{"compound": "CaAcMo₂O₈", "space_group": "I4̄, no. 82", "method": "r²SCAN+U", "volume [Å³/atom]": 14.1}
{"compound": "Ba₂AmS₆", "space_group": "P4₂/nmc, no. 137", "method": "r²SCAN+rVV10", "volume [Å³/atom]": 25.8}
{"compound": "ZrNiAl₃", "space_group": "Pnma, no. 62", "method": "r²SCAN", "volume [Å³/atom]": 15.8}
{"compound": "Ti₃VIr", "space_group": "Pm3̄m, no. 221", "method": "r²SCAN", "volume [Å³/atom]": 16.1}